{"formula": "Ba2IrO4", "sg": "I4/mmm", "case": "+2.4% shear strain between [100] and [001]", "xc": "PBEsol", "D(E) averaged from about 0.2 eV below to about 0.2 eV above EF [states/eV per atom]": 0.512, "E(ε) − E(0) [meV/atom]": 1.161, "shear stress [GPa]": 1.038}
{"formula": "MgGeP2", "sg": "#122", "case": "at a pressure of 1.5 GPa", "xc": "PBEsol+D3(BJ)", "volume per atom [Å³/atom]": 21.4}
{"formula": "BeZn3Cd2S4Se2", "sg": "P1", "xc": "PET-OMAD-S (machine-learned potential)", "Hill shear modulus [GPa]": 28.29, "polycrystalline Young's modulus (Hill) [GPa]": 74.59, "highest Gamma-point phonon wavenumber of the calculated cell [cm⁻¹]": 514.1, "energy of mixing ΔE_mix (reference states: Be2CdS2Se and Zn2CdS2Se, both in space group Cmc21) [meV/atom]": 4.723, "Hill-averaged Poisson ratio": 0.318, "polycrystalline longitudinal sound velocity [km s⁻¹]": 4.718}
{"formula": "TaWSi2C4", "sg": "P3m1", "xc": "PBEsol", "volume per atom [Å³/atom]": 11.8}
{"formula": "CuYOS", "sg": "#166", "xc": "MACE-MPA-0 (machine-learned potential)", "remark": "without LO-TO splitting", "top zone-centre optical mode [cm⁻¹]": 384}
{"formula": "orthorhombic NbKO3", "xc": "r2SCAN", "orientationally averaged electronic relative permittivity εr,∞": 4.894, "zero-frequency electronic refractive index (directional average)": 2.212, "experiment": "electronic permittivity = 4.5 (single crystal, at 1060 nm, square of refractive index at 1.06 um), refractive index = 2.33 (at 633 nm)"}
{"formula": "Nb2CuSb3", "sg": "#115", "case": "[001] axis strained uniaxially by -1.5%", "xc": "HSE06", "volume per atom [Å³/atom]": 19.4}
{"formula": "Y2LaNO2", "sg": "#164", "xc": "PBEsol", "Hill shear modulus [GPa]": 102.2, "polycrystalline Young's modulus (Hill) [GPa]": 251.6, "elastic stiffness coefficient c11 [GPa]": 295.5, "elastic stiffness coefficient c12 [GPa]": 75.08, "elastic stiffness coefficient c13 [GPa]": 105.4, "elastic stiffness coefficient c33 [GPa]": 241.2}
{"formula": "AlKO2", "sg": "#194", "xc": "PBEsol", "lowest zone-center optical phonon frequency (negative if imaginary) [cm⁻¹]": 94.67, "orientationally averaged electronic relative permittivity εr,∞": 3.288, "zero-frequency electronic refractive index (directional average)": 1.813, "linear birefringence (e-ray index minus o-ray index)": 0.019, "experiment": "AlKO2 (cubic, Fd-3m): refractive index = 1.603 (single crystal, at 589 nm)"}
{"formula": "CaRhSn5", "sg": "P4/mmm", "xc": "PBEsol+DMFT", "largest local d moment surviving at long times in the paramagnet [Bohr magnetons]": 0.017, "instantaneous d-shell moment (maximum over sites) [Bohr magnetons]": 1.131, "quasi-particle mass in units of the bare band mass": 1.021}
{"formula": "BiK2LiCl6", "sg": "#146", "xc": "r2SCAN", "D_calc [g cm⁻³]": 3.029, "average nearest-neighbor distance ⟨dNN⟩ [angstrom]": 2.711, "a-axis lattice constant [angstrom]": 7.367, "unit cell dimension c [angstrom]": 17.73, "mean distance between the potassium site and the 6 closest atoms [angstrom]": 3.273}
{"formula": "GaAl3Fe2", "sg": "#5", "case": "under biaxial strain of -1% in the (001) plane", "xc": "r2SCAN", "maximum first-shell Ga–neighbour separation r_max [angstrom]": 2.641, "out-of-plane strain normal to (001) [%]": 0.473}